First-principles data

Nb4CN (space group I-4m2, no. 119) | WC (remark: doubtful: it includes the strain energy of another functional's geometry) | formation energy -0.77 eV per atom
Al4Pd3CuZr4 (space group P2/m, no. 10) | DFT-r2SCAN | formation energy -0.70 eV per atom
GaAlPSb (space group Pmm2) | MS0 | formation energy -0.33 eV per atom
In2ZnSe4 (space group P-42m, no. 111) | DFT-r2SCAN | formation energy -0.75 eV per atom
NaRhS2 (space group P-3m1) | PET-MAD-S 1.6 (machine-learned potential) | formation energy -0.96 eV per atom
CdSrSi (space group P63/mmc, no. 194) | DFT-PBEsol | formation energy -0.39 eV per atom
V8SiGe3 (space group P422, no. 89) | DFT-HSE06 | formation energy -0.33 eV per atom
ZrLi2Rb2Te4 (space group C222, no. 21) | rSCAN (remark: doubtful: it includes the strain energy of another functional's geometry) | formation energy -1.20 eV per atom
AgPt2Pd2Ca (space group Imm2, no. 44) | DFT-HSE06 | formation energy -0.53 eV per atom
HfNbTi2C4 (space group Pmm2) | DFT-r2SCAN | formation energy -0.98 eV per atom
K5InO4 (space group P2/m) | SevenNet-l3i5 (machine-learned potential) (remark: doubtful: it relaxed to a cell whose proportions differ from the given one's by over 8%) | formation energy -1.16 eV per atom
Sn2HfSiO6 (space group R3) | DFT (LDA) (remark: doubtful: it includes the strain energy of another functional's geometry) | formation energy -2.62 eV per atom
GaAlAs2 (space group P2/m) | SCAN+rVV10 (remark: doubtful: it includes the strain energy of another functional's geometry) | formation energy -0.25 eV per atom
Al4ScCuO8 (space group R3m, no. 160) | RPA@r2SCAN | formation energy -3.04 eV per atom
Li2Si (space group R-3m, no. 166) | optB88-vdW | formation energy -0.25 eV per atom
Ta5Sc (space group P-62m, no. 189) | OFR2 | formation energy 0.30 eV per atom
AgCuAl (space group Ama2) | r2SCAN+SOC | formation energy -0.10 eV per atom
SnAg2Ni2Sb (space group P4mm, no. 99) | DFT-HSE06 | formation energy 0.02 eV per atom
SrC6 (space group R-3m) | DFT-PBEsol | formation energy -0.12 eV per atom
Ga4P2AsSb (space group P3m1, no. 156) | DFT (LDA) | formation energy -0.25 eV per atom
half-Heusler PdTiGe | DFT-HSE06 | formation energy -0.74 eV per atom
Al2Ni3AuTi2 (space group P-4m2, no. 115) | r2SCAN-L | formation energy -0.52 eV per atom
Ir7Co (space group Fm-3m, no. 225) | DFT-HSE06 | formation energy -0.08 eV per atom
VWC2 (space group Pmm2, no. 25) | DFT-r2SCAN | formation energy -0.17 eV per atom